Crystal, Theory, Remark, Vacancy formation energy E_v^f (W) [eV], Formation energy of the W self-interstitial atom (SIA) [eV]
W self-diffusion along the Σ11 (113)[1-10] symmetric tilt grain boundary in bcc W, r²SCAN, this method missed its lab check, 1.82, 1.58